DFT results

r2SCAN+rVV10 gives the Ta(110)–Si-terminated W₅Si₃(110) (W5Si3 structure) interface (remark: this method failed its lab check) a work of separation (WoS) of 4.53 J m⁻², an effective work of adhesion min(W_sep, 2γ_metal) of 4.53 J m⁻² and a Young–Dupré contact angle of 54 deg.
r2SCAN with HSE06 band edges predicts that Ta2Co on ZnTe(001) (remark: this method failed its lab check) has an n-type Schottky barrier height of 1.48 eV and a p-type Schottky barrier height of 0.47 eV.